DFT results

Task: estimate the PBEsol result for the perovskite lanthanum rhodium oxide (001) surface (5.4 Å thick film).
Answer: valence band maximum below the vacuum level 4.36 eV

Q: What does PBE give for the MnP-type nickel monosilicide (001) surface [Pnma, #62] (8.5 Å thick film)?
A: The average distance from each atom to its closest neighbor is 2.283 Å, the z_max − z_min of the slab's atomic positions is 7.183 Å and the shortest interatomic distance d_min is 2.262 Å.

Task: estimate the LDA result for the Sn2AsI (11-20) surface [R-3m, #166] (4.2 Å thick film).
Answer: valence band maximum below the vacuum level 4.63 eV

Task: estimate the HSE06@PBE result for a freestanding sheet of MgAu2SiS4 [Pmn21, #31] (2-layer slab) (remark: doubtful: the step to a band edge, which was taken from another method's bands, may not hold here).
Answer: valence band maximum below the vacuum level 5.83 eV

Q: What does optB86b-vdW give for InS (indium(II) sulfide) [I4/mcm, #140]?
A: The theoretical Eg is 0.15 eV.
Experimentally, InS (β, orthorhombic, Pnnm) has a band gap of 2.07 eV (indirect).

Q: What does PBE give for substitutional Ga on the Pb site (GaPb) (7-fold site) in intermetallic SrCa2MgPb2 [Pmn21, #31] (Ga doping level: 25%) (remark: doubtful)?
A: The total magnetization of the cell is 0.338 μ_B and the maximum spin magnetic moment on a single atom is 0.048 μ_B.

Q: What does PBE give for the intermetallic MoPtNi (100) surface [Imm2, #44] (6.7 Å thick film) (remark: doubtful: it includes the strain energy of another functional's geometry)?
A: The surface energy γ is 2.72 J m⁻².

Q: What does HSE06 give for the zinc-blende boron monophosphide (110) surface [F-43m, #216] (6.4 Å thick film)?
A: The theoretical Eg is 1.41 eV.
Experiment gives bulk BP (F-43m) a band gap of 2.1 eV (indirect).

Q: What does PBE give for substitutional vanadium on the Ta site in ordered Ta0.5Nb0.5P [P-6m2, #187] (1 out of 9)?
A: The a-axis length is 3.313 Å, the unit-cell parameter c is 6.665 Å, the average distance from the impurity site to the 6 nearest atoms is 2.487 Å and the relative change in volume per atom is -0.746 %.

Q: What does HSE06@PBE give for the GaAlPSb (11-20) surface [R3m, #160] (8.2 Å thick film)?
A: The theoretical Eg^dir is 1.736 eV.

Q: What does r2SCAN+D4 give for the B1 ytterbium(II) telluride (001) surface (9.3 Å thick film) (remark: doubtful: it includes the strain energy of another functional's geometry)?
A: The surface energy γ is 0.50 J m⁻².

Q: What does SevenNet-0 (machine-learned potential) give for ordered Sn0.25Ge0.75F2 [C2, #5]?
A: The incompressibility is 10 GPa.

Task: estimate the PBE result for the (0001) facet of CaMg2Sb2 (calcium magnesium antimonide) [P-3m1, #164] (22.7 Å thick film).
Answer: electron affinity (EA) 2.84 eV

Task: estimate the PBEsol result for the (100) surface of TiVO4 [Cmmm] (9.7 Å film).
Answer: WF 5.90 eV

Task: estimate the HSE06@PBE result for a film, in (110) orientation, of InP (indium monophosphide) (thickness ~8 Å, As replacing the outermost P atoms).
Answer: valence band maximum below the vacuum level 5.31 eV

Q: What does r2SCAN give for the CrB-type niobium monoboride (001) surface (9.5 Å thick film)?
A: The D(E) averaged from about 0.2 eV below to about 0.2 eV above EF is 0.265 states/eV per atom.